DFT results

Lu3Co in Pnma was studied in r²SCAN, where its shear modulus of elasticity equals 23.1 GPa, its Young's modulus E equals 61.1 GPa, its Poisson coefficient equals 0.32, its ρ equals 10.5 g/cc, its bulk modulus equals 57.6 GPa and its universal anisotropy index (5G_V/GR + KV/KR − 6) equals 0.89. Ba2NiSn3 in Fmmm was studied in r²SCAN, where its reflectivity at 450 nm equals 39 %, its reflectivity at 550 nm equals 41 %, its reflectivity at 633 nm equals 40 % and its reflectivity at 650 nm equals 40 %. Ba3Rh(CN)3 in P63/m was studied in r²SCAN, where its formation energy equals -0.74 eV per atom. Within r²SCAN, Ir4La8Sr in C2/m is found to have a bulk elastic modulus of 34 GPa. Within r²SCAN, BaFO2Sc in P4/mmm is found to have an average Bader volume of Ba of 22.7 Å^3, an average Bader volume of Sc of 8.2 Å^3, an average Bader volume of O of 14.6 Å^3 and an average Bader volume of F of 12.0 Å^3. Cu3GeLa2 in Fmmm was studied in r²SCAN, where its computed band-gap energy equals 0.00 eV. CsHSeSiTe in Cm was studied in r2SCAN with spin–orbit coupling, where its spin splitting ΔEVB equals 12 meV, its k-linear spin-splitting coefficient of the valence band equals 0.28 eV Å and its conduction-band spin splitting equals 12 meV. Within r2SCAN+rVV10, C9H10BF4NO2 in P-1 is found to have a 2p-projected electron count per O site in the occupied bands of 4.7, an oxygen 2p band centre (filled states only, valence band top at zero) of -4.03 eV, a 2p-projected electron count per N site in the occupied bands of 3.9, a nitrogen 2p band centre (filled states only, valence band top at zero) of -7.92 eV, a 2p-projected electron count per F site in the occupied bands of 5.6 and a fluorine 2p band centre (filled states only, valence band top at zero) of -4.64 eV.